crystal	symmetry	case	method	PBEsol decomposition energy ΔE_decomp (compound minus competing-phase mixture) [meV per atom]
hexagonal HgWS2	P-6m2	compare: mixture	PBEsol against the same mixture relaxed again	22
orthorhombic Li3SnGe2	Cmcm	compare: mixture	PBEsol against the same mixture relaxed again	71
rhombohedral Hf4CN3	R-3m	compare: mixture	PBEsol against the same mixture relaxed again	14
tetragonal Hf2ZnGe2As2	P-4m2	compare: mixture	PBEsol against the same mixture relaxed again	11